Computed values

According to DFT (r2SCAN), Yb2Si2O7 (C2/m) has an energy release (−ΔE) for reaction with water ice of 0.00 eV per molecule and a mass of H₂O taken up from ice in the first step relative to the material's initial mass of 0.00 %. At the DFT (r2SCAN) level, RuIr11 (P-3m1) shows a ρ_calc of 21.68 g/cm³, a formation energy with respect to competing phases of 2 meV per atom, a cohesive energy E_c of 7.08 eV/atom and a density of states at the Fermi level of 0.76 per eV per atom. According to DFT (r2SCAN), MgNb2Si (Cm) has a formation energy of -0.44 eV/atom. According to DFT (r2SCAN), MnNiAs (P4/nmm) has an atomic volume of 13.9 Å^3/atom. At the r²SCAN+rVV10 level, Sr6(O2)7 (C2/m) shows a ρ_calc of 4.49 g/cm³, a formation energy with respect to competing phases of 7 meV per atom and a cohesive energy E_c of 4.53 eV/atom. At the DFT (r2SCAN) level, GeRuO4 (Cmmm) shows a theoretical energy band gap of 0.41 eV. According to DFT (r2SCAN), Mn2Ni2GaAs (111) (P2_1/m) has a surface energy γ of 1.27 J/m². At the DFT (r2SCAN) level, Mn24Pd5 (001) (C2) shows a surface energy γ of 1.54 J/m². At the DFT (r2SCAN) level, NbPdZn2 (P4/nmm) shows an atomic volume of 15.1 Å^3/atom. At the DFT (r2SCAN) level, MnCuAl (Imma) shows a total magnetic moment per atom of 0.00 μB/atom. According to DFT (r2SCAN), Ti6CrFe5N2 (011) (Imma) has a surface energy γ of 2.28 J/m². At the r²SCAN+rVV10 level, LaBiRuO5 (P2_1/c) (remark: the magnetic order is undecided) shows a maximum local magnetic moment of 1.08 μ_B, a saturation magnetic polarisation J_s of 0.22 T, a magnitude of the spin polarisation P at the Fermi energy of 100 % and an energy of the lowest non-ferromagnetic order relative to the ferromagnetic state of 0.0 meV per magnetic atom. According to DFT (r2SCAN), Th2PaGa2P2 (R-3m) (remark: the magnetic order is undecided) has a total magnetic moment per atom of 0.00 μB/atom. According to DFT (r2SCAN), Li4NbO5 (C2/c) has a formation energy of -2.31 eV/atom. At the r²SCAN+rVV10 level, Rh2GeS5 (C2) shows a ρ_calc of 4.73 g/cm³, a formation energy with respect to competing phases of 28 meV per atom and a cohesive energy E_c of 4.41 eV/atom. According to hybrid DFT (HSE06), Mg2(CH2O2N)(BO3) (Ama2) has a theoretical minimum vertical gap between the valence and conduction bands of 6.12 eV. According to hybrid DFT (HSE06), Mg6Bi3Sb (R-3) has a theoretical minimum vertical gap between the valence and conduction bands of 0.93 eV. At the AFQMC on cohesion (with the RPA's size correction) level, β-Si3N4 (P6_3/m) shows an auxiliary-field QMC cohesive energy E_coh of 6.09 eV/atom and a fraction of the cohesive energy due to electron correlation of 36 %. When Si3N4 (hexagonal) is measured, the cohesive energy is 5.93 eV per atom (atomization energy from thermochemical data at 298 K). According to DFT (r2SCAN), Sn7Ge3 (P-1) has a total magnetic moment per atom of 0.00 μB/atom. According to DFT (r2SCAN), Sr3Nb2CS4 (P2/c) has a formation energy of -1.79 eV/atom. At the DFT (r2SCAN) level, Mn4Rh3Pt (I4/mmm) (remark: the magnetic order is undecided) shows a maximum local magnetic moment of 3.81 μ_B, a saturation magnetic polarisation J_s of 0.00 T, a magnitude of the spin polarisation P at the Fermi energy of 0.00 % and an energy of the lowest non-ferromagnetic order relative to the ferromagnetic state of -1 meV per magnetic atom. According to r²SCAN+D4, hexagonal Ge2Sb2Te5 (0001) has a VBM depth below vacuum of 5.13 eV. At the DFT (r2SCAN) level, NbMoO2 (P2_1/c) shows an atomic volume of 12.6 Å^3/atom. According to r²SCAN+U, PdTiO2 (I-4) has a ρ_calc of 6.83 g/cm³, a formation energy with respect to competing phases of 411 meV per atom and a density of states at the Fermi level of 0.31 per eV per atom. At the DFT (r2SCAN) level, CaPd5C3 (P1) shows a total magnetic moment per atom of 0.00 μB/atom. According to DFT (r2SCAN), PdGa2O5 (C2/m) has an atomic volume of 11.2 Å^3/atom. According to DFT (r2SCAN), TaSiO4 (P321) has a total magnetic moment per atom of 0.00 μB/atom. At the a fit to the RPA's screening (on r²SCAN's bands) level, sinhalite (MgAlBO4) shows a range-separation parameter of 1.50 Å⁻¹. At the r²SCAN+rVV10 level, Sc2GeSe5 (Imm2) shows an atomic volume of 24.5 Å^3/atom. At the r²SCAN+DMFT at 600 K with a fixed double counting level, VPdAu (Pmmn) (double counting: fixed, bands: r2scan, kelvin: 600) shows a relative DMFT spectral weight of the magnetic ions at the poorer gap edge (taken as 0 for no gap or a gap set by a wide band) of 0.00 %. According to r²SCAN+rVV10, AlTiSe3 (P21/m) has an atomic volume of 22.9 Å^3/atom. At the DFT (r2SCAN) level, Zn2Ga2Al2As4SeS (11-20) (P3m1) shows a surface energy γ of 0.67 J/m².